Computed values

Pb2CaSbBr2Cl [P4/mmm] | LDA | average volume per atom: 31.8 Å³/atom
HfGe2TiO8 [Cmm2] | PBE0 | computed minimum direct energy gap: 4.323 eV
PtRh2Zn [Cmmm] | PBEsol+DMFT | maximum long-time d-shell magnetic moment in the paramagnetic phase: 0.102 Bohr magnetons | instantaneous d-shell moment (maximum over sites): 1.207 Bohr magnetons | quasiparticle mass renormalisation: 1.161
Bi2Sb2SeTe5 [C2/m] | r2SCAN+D4 | enthalpy of formation: -0.22 eV/atom
KCoSe2 [R3m] | PBEsol+DMFT | maximum long-time d-shell magnetic moment in the paramagnetic phase: 0.014 Bohr magnetons | instantaneous d-shell moment (maximum over sites): 1.301 Bohr magnetons
CoSn2 [Fm-3m] | HSE06 | lowest zone-centre optic mode frequency (negative when imaginary): 149.8 1/cm
BaY [Pmmn] | rev-vdW-DF2 (remark: doubtful: it includes the strain energy of another functional's geometry) | enthalpy of formation: 0.23 eV/atom
InNiF6 [R-3], uniaxial strain ∥ [0001]: -1.5% | PBEsol (remark: doubtful) | strain-induced change in total energy: 0.502 meV/atom | uniaxial tensile stress (negative in compression): -0.865 GPa